Simulation summary

crystal; symmetry; system; method; remark; result
tetragonal La3RuZn2; P4/mmm; -; DFT-HSE06; without LO-TO splitting; top optical phonon 138 cm⁻¹
orthorhombic ordered Rb0.5Li0.5F; Cmcm; -; BEEF-vdW; doubtful; hole mass (harmonic mean over directions) 4.507 m_e
hexagonal Ni6SbSn; P-6m2; -; HSE12; -; bulk modulus 190 GPa
tetragonal In2PbSn; I-4m2; +2% axial strain in the [010] direction; DFT-r2SCAN; doubtful; "mean Fermi velocity 10.05 10⁵ m/s; energy relative to the unstrained cell 0.814 meV/atom"
rhombohedral Ca2GePd3; R-3m; -; DFT (LDA); -; volume 17.6 Å³ per atom
hexagonal CHfRuW; P-6m2; keeping the TiWRuC lattice; OFR2; -; density of states within about 0.2 eV of the Fermi level 0.427 states/eV per atom
orthorhombic silicon ditelluride; Ibam; -; rVV10; -; lowest optical phonon at the zone centre (negative if imaginary) 46.35 cm⁻¹
rhombohedral ordered GaP0.2As0.6Sb0.2; R3m; -; DFT-r2SCAN; -; volume 23.4 Å³ per atom
triclinic HgMn3Te4; P1; +1.5% axial strain in the [010] direction; DFT-r2SCAN; -; "highest zone-centre vibration of the computed cell 188.4 cm⁻¹; largest spin moment on one atom 4.508 μB; energy relative to the unstrained cell 1.137 meV/atom; uniaxial stress, positive in tension 0.758 GPa"
monoclinic GeNi5; C2/m; -; DFT-PBEsol; -; "density of states within about 0.2 eV of the Fermi level 1.315 states/eV per atom; spin polarisation near the Fermi level -22.02 %; shear modulus (Hill average) 76.33 GPa; Young's modulus (Hill average) 205.5 GPa; largest spin moment on one atom 0.172 μB; Poisson's ratio (Hill average) 0.346"
Ge5Si3; R3m; -1.2% uniaxial strain along [11-20]; GFN1-xTB (tight binding); -; lowest optical phonon at the zone centre (negative if imaginary) 48.01 cm⁻¹
monoclinic BiInO4; P2/c; -; DFT-r2SCAN; -; volume 13.1 Å³ per atom
orthorhombic C4HfNb2Ta; Cmmm; -; PBEsol+DMFT; -; theoretical band gap 0.00 eV
rhombohedral LiSSeY; R3m; -; DFT-PBEsol; -; bulk modulus 49 GPa
trigonal Ba3HfO9TiZr; P3m1; -1% biaxial strain parallel to (0001); DFT-HSE06; -; "lattice constant a 5.755 Å; lattice constant c 7.174 Å; density 7.049 g/cm³; mean distance to the nearest neighbour 2.187 Å; shortest distance from Ti to its first shell of neighbours 1.974 Å; longest distance from Ti to its first shell of neighbours 1.977 Å"
tetragonal ordered Cs0.5Rb0.5NaS; P4mm; -; DFT-HSE06; -; "lattice constant a 4.764 Å; lattice constant c 7.772 Å; density 3.092 g/cm³; mean distance to the nearest neighbour 3.062 Å"
tetragonal FeGa5Hf; P4/mmm; -; DFT-PBEsol; -; "density of states within about 0.2 eV of the Fermi level 0.379 states/eV per atom; shear modulus (Hill average) 62.41 GPa; Young's modulus (Hill average) 160.2 GPa; elastic constant C11 216.6 GPa; elastic constant C12 53.11 GPa; elastic constant C13 90.75 GPa"
trigonal C3TiVW; P3m1; -; DFT-PBEsol; -; "elastic constant C33 549.9 GPa; elastic constant C44 238.7 GPa; Poisson's ratio (Hill average) 0.232; longitudinal speed of sound in a polycrystal 8.141 km/s; transverse speed of sound in a polycrystal 4.809 km/s; elastic Debye temperature 746.1 K"
monoclinic AsS2Sc3Se4; Cm; +0.75% axial strain in the [010] direction; rVV10; -; "energy relative to the unstrained cell 0.384 meV/atom; uniaxial stress, positive in tension 0.699 GPa"
monoclinic lead sesquioxide; P2_1/c; pressure: 8 GPa; DFT-PBEsol; without LO-TO splitting; top optical phonon 593 cm⁻¹
orthorhombic ordered SrSe0.25Te0.75; Cmmm; -; DFT-HSE06; -; theoretical smallest direct gap 2.506 eV
As2SSe2; R-3m; -; HSE06+D3; -; "lattice constant a 3.689 Å; lattice constant c 27.84 Å; density 5.162 g/cm³; mean distance to the nearest neighbour 2.601 Å"
trigonal Hg5MgSe4Te2; P31m; -; DFT-PBEsol; -; bulk modulus 46 GPa
Cs2CuF6K double perovskite; -; -0.8% biaxial strain parallel to (111); HSE12; -; lowest optical phonon at the zone centre (negative if imaginary) 64.12 cm⁻¹
cubic mercury telluride; F-43m; -2.4% biaxial strain parallel to (001); WC; -; lowest optical phonon at the zone centre (negative if imaginary) 132.0 cm⁻¹
rhombohedral CdNSY; R-3m; keeping the YZnNS lattice; r²SCAN+D3(BJ); -; theoretical band gap 0.73 eV
monoclinic ordered GeS0.5Se0.25Te0.25; Cm; -; DFT-PBEsol; -; elastic Debye temperature 290.6 K
triclinic O11Sc2Si3Sn; P1; keeping the Al2SnSi3O11 lattice; r²SCAN+D3(BJ); without LO-TO splitting; top optical phonon 1112 cm⁻¹
monoclinic ordered Na3InAs1.5P0.5; Cm; -; DFT-r2SCAN; -; "density 3.364 g/cm³; mean distance to the nearest neighbour 2.786 Å; lattice constant a 15.62 Å; lattice constant b 6.554 Å; lattice constant c 6.641 Å; β of the conventional cell 115.1 °"
orthorhombic CaCu2Si2; Fmmm; -; DFT (LDA); -; density of states within about 0.4 eV of the Fermi level 0.309 states/eV per atom
cubic Ag4CaZn; F-43m; keeping the CaMgAg4 lattice; r²SCAN-L; -; density of states within about 0.2 eV of the Fermi level 0.477 states/eV per atom
rhombohedral BaGe2Li2Mg2; R-3m; -; DFT-PBEsol; -; density of states within about 0.2 eV of the Fermi level 0.132 states/eV per atom